crystal, space group, case, method, result
rhombohedral Co3Sn2AgIn2, R3m, in the unit cell of Co3Ni2AgIn2, hybrid DFT (HSE06), DOS near EF (about ±0.2 eV) 0.235 states/eV per atom; DOS spin polarization near EF 26.53 %; largest single-site spin moment (m_max) 1.611 μB
cubic TiCu2Al, Fm-3m, -, AM05, DOS near EF (about ±0.2 eV) 0.421 states/eV per atom; mean carrier speed at the Fermi energy 4.994 10⁵ m/s; VRH shear modulus G 66.17 GPa; E_Hill 172.6 GPa; stiffness matrix element C11 185.9 GPa; stiffness matrix element C12 127.4 GPa
V3W5, Im-3m, +2.4% uniaxial strain along [111], DFT (r2SCAN), "DOS near EF (about ±0.2 eV) 0.558 states/eV per atom; σ (uniaxial, tension positive) 4.912 GPa"
orthorhombic La4Au3Cu, Pmm2, -, DFT-PBEsol, DOS near EF (about ±0.2 eV) 0.810 states/eV per atom